| Formula | Space group | System | Theory | Remark | Result | experimental value |
|---|---|---|---|---|---|---|
| Be4SO7 | F-43m | - | r2SCAN meta-GGA | doubtful: two programs disagree under PBEsol | formation energy -2.14 eV per atom | - |
| orthorhombic Al3B2As5 | No. 44 | - | r²SCAN+rVV10 | - | formation energy -0.25 eV per atom | - |
| rhombohedral Ge3Si11 | No. 160 | +2.4% strain applied along the [1-100] axis | r2SCAN meta-GGA | without LO-TO splitting | highest zone-center phonon frequency 500 cm⁻¹ | - |
| hexagonal ordered KSe0.5S0.5 | No. 186 | - | r2SCAN meta-GGA | without LO-TO splitting | highest zone-center phonon frequency 358 cm⁻¹ | - |
| orthorhombic CsNO2 | No. 44 | - | HSE06 hybrid DFT | - | calculated smallest direct gap 4.585 eV | - |
| CaLaPd2As2 | P-3m1 | +1.2% uniaxial strain along [11-20] | PET-OMat-S (machine-learned potential) | - | volume 22.3 Å³ per atom | - |
| Mg3NiO4 | Pm-3m | - | HSE06 hybrid DFT | - | largest spin moment on one atom 1.684 μB | - |
| monoclinic Mg2Cd2HgSeTe4 | No. 8 | -3% biaxial strain in (010), no Poisson relaxation | DSH | - | calculated band gap 2.10 eV | - |
| RhPtNiAl3 | P3m1 | -4.5% biaxial strain in the (0001) plane | HISS | - | density of states within about 0.2 eV of the Fermi level 0.371 states/eV per atom | - |
| LaPtSi3 | Fmm2 | - | DFT-LDA | - | volume 17.8 Å³ per atom | - |
| ZrWGe2Si2 | C2/m | - | PET-OMAD-S (machine-learned potential) | - | lowest optical phonon at the zone centre (negative if imaginary) 143.2 cm⁻¹ | - |
| cubic ReMn2Ga | No. 225 | - | MACE-MPA-0 (machine-learned potential) | - | longitudinal speed of sound in a polycrystal 5.091 km/s; transverse speed of sound in a polycrystal 2.369 km/s; elastic Debye temperature 336.9 K | - |
| rhombohedral Sr2AgO2Cl | No. 166 | - | GW (G₀W₀@r²SCAN) | - | calculated smallest direct gap 4.641 eV | - |
| orthorhombic AgLaY | No. 63 | - | r2SCAN meta-GGA | doubtful | Drude plasma energy (mean over directions) 3.241 eV; resistivity times mean free path, ρλ (mean over directions) 16.76 10⁻¹⁶ Ω m² | - |
| hexagonal Ga2S3 | - | - | DD-r²SCANH | - | calculated band gap 3.51 eV | Ga2S3 (Cc): band gap 2.8 eV |
| tetragonal MgTa2O6 | No. 136 | - | HSE06 hybrid DFT | - | lattice constant a 4.723 Å; lattice constant c 9.185 Å; density 7.816 g/cm³; mean distance to the nearest neighbour 1.987 Å; shortest distance from Mg to its first shell of neighbours 2.082 Å; longest distance from Mg to its first shell of neighbours 2.109 Å | a = 4.713, c = 9.187 Å (trirutile) |